Simulation summary

A surface Si atom (bonded to 3 Co and 2 Si, and to F of the adsorbate; 0.1 Å above the adsorbate-free surface's top heavy atom; one of 2 alike) beside reacted SF6 (split into F3S (on Co) and 3 × F (on Si)) on CoSi2(111) without adsorbates, its outer trilayer consisting of one Co plane between two Si planes (adsorbed at an areal density of 0.91/nm²) was studied in r2SCAN+rVV10 (remark: other products may be lower), where its smallest bond length d(Si–Co) equals 2.24 Å, its longest Si-Co bond distance equals 2.37 Å, its smallest bonded Si–Si distance equals 2.51 Å, its Si-Si bond length (max) equals 2.55 Å and its length of the Si-F bond to the adsorbed species equals 1.62 Å.